According to HISS, Mo$_{2}$Ru$_{3}$Ni (P3m1) (+0.75% shear strain between [11-20] and [1-100]) has a theoretical energy band gap of 0.00 eV.
According to PBEsol, 2H-silver aluminium oxide (+0.75% biaxial strain in the (11-20) plane) has a min. optical phonon freq. at Γ (imag. as negative) of 55.61 1/cm, an average electronic part of the relative permittivity of 6.038 and a direction-averaged n(0) of 2.457.
At the DD-r²SCANH level, Sr2CdSe2F2 (P-4m2) (on the lattice of Ba2CdSe2F2) shows a theoretical minimum direct band gap of 3.247 eV.
At the r²SCAN+D3(BJ) level, Cu$_{2}$TaNbO$_{6}$ (C2/m) (remark: doubtful) shows a conduction-band effective mass of 2.71 m₀.
According to HSE06, Cd$_{5}$S$_{2}$Se$_{3}$ (R3m) (+0.5% biaxial strain in the (0001) plane) has a theoretical energy band gap of 1.54 eV.
At the r²SCAN+D3(BJ)-ATM level, kesterite Ag$_{2}$ZnSiS$_{4}$ (remark: without LO-TO splitting) shows a highest Γ-point phonon frequency of 503 1/cm.
At the rev-vdW-DF2 level, HfPbO$_{4}$ (I4$_{1}$/a) shows a ΔE$_{f}$ of -2.36 eV/atom.
According to PBEsol, TiRu2CN2 (P-3m1) has an elastic modulus C$_{33}$ of 346.9 GPa, an elastic modulus C$_{44}$ of 148.3 GPa, a directionally averaged bare plasma frequency of 4.376 eV, a Drude ħω_p (ab-plane component) of 4.267 eV, a ħω_p,c of 4.588 eV and a product of resistivity and electron mean free path, averaged over directions of 10.18 10⁻¹⁶ Ω m².
At the PET-OMAD-S (machine-learned potential) level, Zr$_{2}$TiRh$_{9}$ (P$\bar{3}$m1) shows a bulk modulus K of 219 GPa.
According to r2SCAN, HfVAl6 (P4/mmm) has a ρ$_{calc}$ of 5.162 g cm⁻³, a mean NN distance of 2.712 Å, a unit cell dimension a of 3.835 Å, a c of 8.557 Å and a ⟨d$_{NN}$⟩ (Hf site, 12-fold coordination) of 2.866 Å.
At the PBEsol level, Rb$_{2}$LiIrO$_{6}$ (Fm$\bar{3}$m) shows a ΔE$_{f}$ of -1.09 eV/atom.
According to SG4, WAg3 (Pmmm) (remark: without LO-TO splitting) has a highest Γ-point phonon frequency of 188 1/cm.